According to r²SCAN, AgNi<sub>2</sub>Sn in Fm-3m has a density of states within about 0.2 eV of the Fermi level of 0.537 states/eV per atom and a mean Fermi velocity of 6.501 10⁵ m/s.
According to MS2, θ-TaN in P-6m2 has a density of states within about 0.2 eV of the Fermi level of 0.028 states/eV per atom.
According to GGA-PBE, B2 TiRu has a density of states within about 0.2 eV of the Fermi level of 0.271 states/eV per atom and a mean Fermi velocity of 6.278 10⁵ m/s.
At the r²SCAN level, TiNbMoAl5 in P4/mmm shows a density of states within about 0.2 eV of the Fermi level of 0.509 states/eV per atom.
At the PBEsol+SOC level, LaLiSi<sub>3</sub> in I4mm shows a density of states within about 0.2 eV of the Fermi level of 0.372 states/eV per atom.
At the LDA level, Hf<sub>2</sub>TiC<sub>3</sub> in P-3m1 shows a density of states within about 0.2 eV of the Fermi level of 0.145 states/eV per atom, a shear modulus (Hill average) of 192.8 GPa, a Young's modulus (Hill average) of 466.3 GPa, an elastic constant C11 of 517.2 GPa, an elastic constant C12 of 134.6 GPa and an elastic constant C13 of 151.3 GPa.
At the GGA-PBE level, rocksalt LaSe shows a density of states within about 0.2 eV of the Fermi level of 0.633 states/eV per atom, a mean Fermi velocity of 6.601 10⁵ m/s, a shear modulus (Hill average) of 33.70 GPa, a Young's modulus (Hill average) of 87.60 GPa, an elastic constant C11 of 176.8 GPa and an elastic constant C12 of 20.97 GPa.
According to r²SCAN, Ti2CGe MAX phase in P63/mmc (+2% biaxial strain in the (0001) plane) has a density of states within about 0.2 eV of the Fermi level of 0.408 states/eV per atom, an energy relative to the unstrained cell of 10.82 meV/atom and a mean in-plane stress, positive in tension of 6.326 GPa.